Al$_{2}$RhRu (P2/m, no. 10) by GGA-PBE => density of electronic states g(E) within roughly 0.4 eV on either side of the Fermi level 0.373 states/eV per atom
ZnTh$_{2}$ (I4/mcm, no. 140) by SevenNet-0 (machine-learned potential) => lowest zone-centre optic mode frequency (negative when imaginary) 50.02 cm⁻¹
Ga3AlPAs3 (R3m) by PET-MAD-S 1.6+D3(BJ) (machine-learned potential) => atomic volume 21.8 A^3/atom
TiTaSiGe (Pmm2), -0.8% biaxial strain in the (010) plane by PET-OMAD-S (machine-learned potential) => atomic volume 15.5 A^3/atom
orthorhombic ZrSrO$_{3}$ (Pnma, no. 62) by HSE06@PBE => theoretical E$_{gap}$ 5.71 eV
VTaLi$_{2}$O$_{6}$ (R$\bar{3}$, no. 148) by GGA-PBE => theoretical E$_{gap}$ 1.38 eV
V$_{2}$TiWO$_{8}$ (P2/m, no. 10) by TPSS => density of electronic states g(E) within roughly 0.4 eV on either side of the Fermi level 0.411 states/eV per atom, spin polarization near the Fermi level 80.57 %, maximum atom-resolved spin moment 1.405 μ_B
Cu$_{5}$Co$_{4}$BaGe$_{4}$ (I4/mcm, no. 140) by GGA-PBE => atomic volume 14.7 A^3/atom
Re3Ir (I4/mmm), +1% biaxial strain in the (001) plane by GGA-PBEsol => density of electronic states g(E) within roughly 0.2 eV on either side of the Fermi level 0.765 states/eV per atom, avg. Fermi velocity v$_{F}$ 5.602 10⁵ m/s, strain energy per atom 6.102 meV per atom, direction-averaged in-plane stress σ$_{ip}$ (positive for tension) 6.521 GPa
γ-P$_{3}$N$_{5}$, +2.4% (001) biaxial strain, out-of-plane dimension fixed by PBEsol+D3(BJ) => strain energy per atom 18.06 meV per atom, direction-averaged in-plane stress σ$_{ip}$ (positive for tension) 12.61 GPa
GaZnPtCa (R3m, no. 160) by GGA-PBE => atomic volume 21.2 A^3/atom
Mg2TiB6 (Cmmm) by GGA-PBEsol => density of electronic states g(E) within roughly 0.2 eV on either side of the Fermi level 0.217 states/eV per atom
Fe$_{7}$CoN$_{2}$ (P4/mmm, no. 123) by SevenNet-l3i5 (machine-learned potential) (remark: without LO-TO splitting) => highest optical phonon frequency at Γ 468 cm⁻¹
Sn$_{2}$SrPbO$_{6}$ (Fm$\bar{3}$m, no. 225) by r2SCAN meta-GGA => VRH shear modulus G 96.89 GPa, aggregate Young's modulus Y (VRH) 244.0 GPa, energy difference ΔE with respect to the I$\bar{4}$2m phase 25.99 meV per atom
NbVC (P3m1, no. 156) by AM05 => E$_{f}$ -0.48 eV/atom
Zr$_{2}$BiLiO$_{6}$ (R3, no. 146) by MACE-MPA-0 (machine-learned potential) => VRH shear modulus G 34.42 GPa, aggregate Young's modulus Y (VRH) 90.59 GPa, elastic constant C$_{11}$ 149.4 GPa, elastic constant C$_{12}$ 59.37 GPa, elastic constant C$_{13}$ 40.61 GPa, elastic constant C$_{33}$ 157.9 GPa